Within rVV10, YbBr2 in P-3m1 (remark: doubtful: two programs disagree under rVV10) is found to have a hole mass (harmonic mean over directions) of 5.609 m_e.